DFT results

* CHNC(CH₃)NCH on Al/Ru-terminated RuAl(110): optB88-vdW//rev-vdW-DF2 (remark: the same calculation in rev-vdW-DF2 missed its lab check; some starts fell apart, so it may be short-lived) formation energy relative to CH₄(g), NH₃(g) and H₂(g) 4.13 eV
* CH₂CH₂I on PF₃/Ru(0001) at a precoverage of 2.9 PF₃/nm², A = 1.02 nm²: RPBE//rev-vdW-DF2 (remark: the same calculation in rev-vdW-DF2 missed its lab check on clean surfaces; an adsorbed state may be short-lived) formation energy relative to CH₄(g), HI(g) and H₂(g) 2.12 eV
* V_Si near the interface of SiO₂ on polar 4H-SiC surfaces (interface model 4), 1.3 Å into the 4H-SiC from interface 2, the C face, (000-1), of 4H-SiC against SiO2, at a site bonded to 4 C, Fermi level at the VBM of 4H-SiC, against Si: HISS (remark: one site in one model; the defect moves or rebonds away from this site; includes a wider rearrangement of the stack; not converged with the cell's size; not checked against measurements) E_f (q = +1) 1.45 eV
* OH adsorbed on Ir(111) precovered with 3.9 CO per nm², 1.03 nm² cell: r²SCAN+rVV10//rev-vdW-DF2 (remark: the same calculation in rev-vdW-DF2 missed its lab check on clean surfaces) formation energy ΔE_f with respect to gaseous H₂O and H₂ 0.13 eV, E_ads − E_ads(clean surface), positive if weaker 0.04 eV
* Ni(PF₃) on the Ni-terminated (100) surface of δ-Ni₂Si (axes b < a < c) bearing 8.6 SiCl species per nm², A = 1.05 nm²: r²SCAN+rVV10//rev-vdW-DF2 (remark: the same calculation in rev-vdW-DF2 missed its lab check on clean surfaces; the layer rearranges into a higher form than its reference, and a lower one may exist; the layer has a lower arrangement that the search missed) formation energy relative to Ni(s), HF(g), PH₃(g) and H₂(g) -1.70 eV, E_ads − E_ads(clean surface), positive if weaker 1.48 eV
* vacant Si site near the boundary between SiO₂ and a Si(111) substrate, on the Si side, 1.5 Å from interface 2, site with 4 Si nearest neighbors, Fermi level at the Si valence band maximum, Si reservoir: HISS (remark: one site in one model; includes a wider rearrangement of the stack; not checked against measurements) E_f (q = 0) 3.94 eV
* O vacancy in amorphous In–Sn–Zn–O with a cation ratio In:Sn:Zn of 1:1:1, averaged over 3 sites whose O site has 2 Sn and 1 Zn neighbours, Fermi energy at the CBM, μ taken from ½O₂: hybrid DFT (HSE06) (remark: a learned potential made the glass; not checked against measurements) E_f (q = +2) 1.86 eV
* Si vacancy near the interface between SiO₂ and relaxed Si₀.₇₅Ge₀.₂₅(001), z = 3.8 Å into Si₀.₇₅Ge₀.₂₅ from interface 1, NN: 1 Ge + 3 Si, E_F = Si₀.₇₅Ge₀.₂₅ VBM, against Si: HISS (remark: one site in one model; includes a wider rearrangement of the stack; the defect moves or rebonds away from this site; not checked against measurements) E_f (q = 0) 2.44 eV
* SiHI₂ on Me-amd-precovered Co/Si-terminated CoSi(100) (3.2 Me-amd/nm²), 1.56 nm² cell, Me-amd: N,N'-dimethylacetamidinate: optB88-vdW//rev-vdW-DF2 (remark: the same calculation in rev-vdW-DF2 missed its lab check on clean surfaces; the layer has a lower arrangement that the search missed) formation energy relative to HI(g), SiH₄(g) and H₂(g) -2.59 eV
* CH₃CCHC(CH₂)O adsorbed on Al/Cu-terminated η2-CuAl(001) (axes b < c < a): rev-vdW-DF2 (remark: this method missed its lab check) formation energy relative to CH₄(g), H₂O(g) and H₂(g) 3.87 eV
* single H substituting for one O in amorphous In–Sn oxide of composition In:Sn = 9:1, average over sites, Fermi energy at the conduction band bottom, with respect to ½O₂ and ½H₂: hybrid DFT (HSE06) (remark: a learned potential made the glass; not checked against measurements; some of its traps are shallow in r2SCAN, and may ionise in a larger cell) E_f (q = +1) 2.38 eV
* CH₃C(CH₂)NC(CH₃)NCH(CH₂)CH₂ adsorbate on NiAl(100), Al-terminated: optB88-vdW//rev-vdW-DF2 (remark: the same calculation in rev-vdW-DF2 missed its lab check) formation energy relative to CH₄(g), NH₃(g) and H₂(g) 4.17 eV
* Hf(MeCp)2N adsorbed on Hf/N-terminated HfN(100): r²SCAN+rVV10//rev-vdW-DF2 (remark: the same calculation in rev-vdW-DF2 missed its lab check; an adsorbate's ring lies on the surface, and has nearly left its metal) formation energy relative to Hf(s), CH₄(g), NH₃(g) and H₂(g) 9.64 eV
* adsorbed Al(CH₃CH(CH₂)CH₃)Cl on Ni₂Al₃(101̄1) with Al termination: rev-vdW-DF2 (remark: this method missed its lab check) formation energy relative to Al(s), CH₄(g), HCl(g) and H₂(g) 0.11 eV
* cyclic C(C)CHCHCHCH adsorbed on the Rh(100) surface: r²SCAN+rVV10//rev-vdW-DF2 (remark: the same calculation in rev-vdW-DF2 missed its lab check) formation energy ΔE_f with respect to gaseous CH₄ and H₂ 5.61 eV
* AlH(CH₃) on the Al-terminated (110) surface of γ-TiAl bearing 7.3 Br atoms per nm², A = 1.37 nm²: rev-vdW-DF2 (remark: this method missed its lab check on clean surfaces; the surface itself rearranges; the layer rearranges into a lower form than its reference; an adsorbed state may be short-lived; the layer has a lower arrangement that the search missed; may include a further rebuilding of the surface) formation energy relative to Al(s) and CH₄(g) -0.28 eV, E_ads − E_ads(clean surface), positive if weaker 0.02 eV
* CH₃CH₂C on the Al/Cu-terminated (101) facet of the θ phase of CuAl₂: r²SCAN+rVV10//rev-vdW-DF2 (remark: the same calculation in rev-vdW-DF2 missed its lab check) formation energy ΔE_f with respect to gaseous CH₄ and H₂ 3.19 eV
* interstitial H near the interface of HfO2 on Ga-terminated GaAs(001), 5.4 Å into the GaAs from interface 2, the lower cation-terminated (001) face of GaAs against HfO2, bonded to 1 As + 1 Ga at charge +1, bonded to 1 Ga at charge -1, Fermi level at the VBM of GaAs, against H2 molecules: DFT (r2SCAN) (remark: one site in one model; not checked against measurements) E_f (q = +1) 0.94 eV, E_f (q = 0) 1.84 eV
* Al vacancy in the near-interface region of SiO₂ on polar-face Al₀.₂₅Ga₀.₇₅N, 3.1 Å into the Al0.25Ga0.75N from interface 1, the metal face, (0001), of Al0.25Ga0.75N against SiO2, at a site bonded to 4 N, Fermi level at the VBM of Al0.25Ga0.75N, against fcc Al: DFT (r2SCAN) (remark: one site in one model; a broken-symmetry spin state; not checked against measurements) E_f (q = +1) 8.60 eV
* interstitial H near the a-Al₂O₃/a-Si₃N₄ interface, 2.4 Å inside a-Si₃N₄ from interface 2, coordinated by 1 N (q = +1) or 1 Si (q = -1), E_F = E_V of a-Si₃N₄, H₂ molecule reference: hybrid DFT (HSE06) (remark: one site in one model; its depth differs with its charge; not checked against measurements) E_f (q = +1) -3.14 eV
* near-interface hydrogen interstitial in a-HfO₂/ML-MoS₂, 0.4 Å into the monolayer MoS2 from interface 2, bonded to 1 O at charge +1, bonded to 1 Hf at charge -1, Fermi level at the VBM of monolayer MoS2, against H2 molecules: HSE06+D3(BJ) (remark: one site in one model; not checked against measurements) E_f (q = +1) -2.87 eV, E_f (q = 0) 1.40 eV, E_f (q = -1) 3.15 eV
* CH₂OH on O-precovered Mo(110) (8.0 O/nm²), A = 1.12 nm²: r²SCAN+rVV10//rev-vdW-DF2 (remark: the same calculation in rev-vdW-DF2 missed its lab check on clean surfaces) formation energy relative to CH₄(g), H₂O(g) and H₂(g) 0.72 eV, E_ads − E_ads(clean surface), positive if weaker 0.26 eV
* CHN(CH)CH₂CH₂N on Co/Si-terminated CoSi₂(110): rev-vdW-DF2 (remark: this method missed its lab check) formation energy relative to CH₄(g), NH₃(g) and H₂(g) 3.92 eV
* an As vacancy near the interface of pseudomorphic Al0.25Ga0.75As on GaAs(001), 9.2 Å into the GaAs from interface 1, at a site bonded to 4 Ga, Fermi level at the VBM of GaAs, against grey As: hybrid DFT (HSE06) (remark: one site in one model; not checked against measurements) E_f (q = +3) 3.14 eV, E_f (q = +2) 3.23 eV, E_f (q = +1) 3.01 eV, E_f (q = 0) 3.76 eV, E_f (q = -1) 4.36 eV